AlBrCl2 on Al-terminated Al3Ta(110) / detailed balance with unit sticking on RPBE//rev-vdW-DF2 (remark: the same calculation in rev-vdW-DF2 missed its lab check on binding energies) / base-10 logarithm of the desorption rate constant in s⁻¹ at 200 °C 2.3 / base-10 logarithm of the desorption rate constant in s⁻¹ at 300 °C 4.9 / base-10 logarithm of the desorption rate constant in s⁻¹ at 400 °C 6.6
Al(CH3CH(CH2)CH3)2(CH2CHCH2) adsorbed on Al/Ni-terminated NiAl(110) / detailed balance with unit sticking on optB88-vdW//rev-vdW-DF2 (remark: the same calculation in rev-vdW-DF2 missed its lab check on binding energies; some starts fell apart, so it may be short-lived) / base-10 logarithm of the desorption rate constant in s⁻¹ at 200 °C 2.9 / base-10 logarithm of the desorption rate constant in s⁻¹ at 300 °C 5.7 / base-10 logarithm of the desorption rate constant in s⁻¹ at 400 °C 7.6